F⁻ formation from gaseous MoF5Cl by electron-induced ion-pair dissociation, leaving MoF4Cl⁺ by r2SCAN-D4//ωB97X-D3(BJ) (remark: not checked against measurements) -> reaction threshold energy from thermochemistry at 0 K 9.97 eV
amorphous HfO2 with 6.7×10¹⁴ OH/cm², (cyclopentadienyl)tris(dimethylamido)hafnium adsorbed on a full inhibitor layer of methanesulfonic acid (bound by MeSO3H + OH* → CH3SO3* + H2O; 4.2 per nm²), 1.19 nm² of surface per supercell by rev-vdW-DF2//r2SCAN+rVV10 (remark: not checked against measurements; one patch of a glass that a learned potential made) -> adsorption energy of the intact molecule, negative when bound -0.68 eV
Si0.5Ge0.5(100)-(2×1), with one H on each dimer atom, then modified (H replaced by F: 3.3 per nm²), recoil ejection of SiF from the surface, one run with SiF recoiling as a unit at an initial 7.502 eV along the outward normal, bound to the surface by 3 Si–Ge bonds, its Si starting 1.52 Å below the uppermost atom, 1.22 nm² supercell at 0 K by r2SCAN molecular dynamics -> SiF kinetic energy perpendicular to the surface at 107.8 fs 0.98 eV, SiF kinetic energy perpendicular to the surface at 134.8 fs 0.72 eV, SiF kinetic energy perpendicular to the surface at 166.3 fs 0.54 eV
transition state of the gas-phase protolysis Ir(MeCp)(chd) + CH3OH → Ir(CH3O)(chd) + MeCpH, singlet path; MeCpH: 1-methylcyclopentadiene, chd: 1,3-cyclohexadiene by ωB97X-D3(BJ) -> interatomic distance R(H-C) of the incipient bond 1.39 Å, BO_Mayer(H–C) of the forming bond 0.50
aqueous [In(OH)2(H2O)4]⁺, octahedral, singlet by B3LYP-D4/C-PCM with no outer waters -> d(O–H) of the most positively charged hydrogen 0.972 Å, vibrational zero-point energy 319.5 kJ/mol, number of atoms coordinated to In 6
amorphous GaZnO_x (Ga/Zn = 5/1), Zn atom (with a share of the trapped electrons; neighbours O at 2.03, 2.03 and 2.04 Å; nearest metal Ga at 2.40 Å; 2.83 Å from the defect) at interstitial H (charge -1; as a hydroxyl; nearest metals Ga at 2.4 Å, Ga at 2.6 Å, Ga at 2.6 Å, Ga at 2.8 Å and Zn at 2.8 Å) by LAK ΔSCF on r2SCAN geometries (remark: not checked against measurements; a learned potential made the glass; it may ionize in a larger cell; metals trap two of the electrons, and in HSE06 such forms are almost never as stable as charge +1; includes a lasting rearrangement of the glass; without the cell's charged background, about 0.2 eV higher per unit of positive charge) -> EB(Zn 2p) − ⟨EB(Zn 2p, defect-free film)⟩ -0.32 eV
silicon (Si) [Fd-3m, #227], oxygen interstitial at the Lomer edge dislocation, Burgers vector 1/2⟨110⟩, line along ⟨110⟩, glide plane (001), core structure: 5/7 ring, one defect per 15.4 Å of line by DFT-r2SCAN (remark: this method missed its lab check; the crystal between the cell's cores is strongly sheared) -> defect–dislocation binding energy at EF = EV + 0.21 eV, positive for attraction 1.50 eV, defect–dislocation binding energy at EF = EV + 0.54 eV, positive for attraction 1.50 eV
non-crystalline Si3N4 with 4.3 surface NH2 and 4.3 surface NH per square nanometer, reaction N-[C3H7Cl2Si]* + HfCl4 → N-HfCl3* + [C3H7Cl2Si]Cl at a full inhibitor layer of trichloro(propyl)silane (bound by Si(nPr)Cl3 + H* → SiC3H7Cl2* + HCl; 2.6 per nm²), less one molecule per cell,, A = 1.16 nm², P = 10 Pa by transition-state theory on HSE06-D3(BJ)//r2SCAN+rVV10 (remark: not checked against measurements; its edge-sharing tetrahedra may be unusually reactive; one patch of a glass that a learned potential made; the slab has a lower form; with estimated vibrations) -> log10 of the first-order rate constant for desorption of the gaseous product in s⁻¹ at 250 °C 12.5